Simulation summary

formula & case & theory & remark & result \\
\hline
hydroxyl-covered ($\bar{1}$11) face of monoclinic-phase HfO$_{2}$ with 2.3 singly coordinated and 2.3 bridging OH species per nm² & HfCl4 adsorbed on a full inhibitor layer of (dimethylamino)trimethylsilane (bound by SiMe3(NMe2) + H* → SiC3H9* + C2H7N; 3.1 per nm²), less one molecule per cell,, 1.31 nm² surface unit cell & rev-vdW-DF2//r2SCAN+rVV10 & not checked against measurements; the reference layer relaxed to a lower form & molecular ΔE$_{ads}$ (negative for binding) -1.97 eV \\
clean TiN(100) & reaction [CH3O3S]* + Ru(EtCp)2 → EtCp* + [CH3O3S]Ru(EtCp)* (Ru(EtCp)2 = bis(ethylcyclopentadienyl)ruthenium) at a full inhibitor layer of methanesulfonic acid (bound by MeSO3H → CH3SO3* + ½ H2; 5.6 per nm²), less one molecule per cell,, 10 Pa gas pressure, 1.78 nm² cell & transition-state theory on rev-vdW-DF2//r2SCAN+rVV10 & not checked against measurements; a lower path may exist; from a constrained structure, not a true saddle; the final products' energy is unknown; with estimated vibrations & log10 of net reaction events per site per second at 150 °C, disregarding competing reactions -80.4; log10 of net reaction events per site per second at 250 °C, disregarding competing reactions -65.2; log10 of net reaction events per site per second at 350 °C, disregarding competing reactions -54.9 \\
bare W(110) surface & reaction Hf(NMe2)4 → C8H23HfN4* + H* (by C-H scission; Hf(NMe2)4 = tetrakis(dimethylamido)hafnium) at a full inhibitor layer of (dimethylamino)dimethyl(octyl)silane (bound by SiMe2(nOct)(NMe2) → SiC11H26N* + CH3*; 1.3 per nm²), less one molecule per cell,, 1.48 nm² surface unit cell & optB88-vdW//r2SCAN+rVV10 & not checked against measurements & transition-state energy relative to the separated reactants -0.70 eV; E$_{TS}$ − E$_{IS}$, with the adsorbed state as initial state (IS) 0.63 eV; inhibitor-induced shift in transition-state energy (inhibited minus uninhibited surface, each at its best site) 2.23 eV; ΔE$_{r}$ for forming the adsorbed products from the non-interacting reactants -2.45 eV \\